DFT results

Within harmonic transition-state theory on RPBE//rev-vdW-DF2, the loss of one O atom from adsorbed MoOCl3 to the Mo(110) surface, leaving MoCl3* and O*, at an aluminum precoverage of 14.3 atoms per nm² (slab area 1.12 × 10⁻¹⁴ cm² per cell) (remark: it may split as it lands; may be too fast, as any rise to the separated fragments isn't counted; further bonds break past the saddle) is found to have a log10 of the forward rate constant in s⁻¹ (200 °C) of 8.9, a log10 of the forward rate constant in s⁻¹ (300 °C) of 9.6 and a log10 of the forward rate constant in s⁻¹ (400 °C) of 10.1.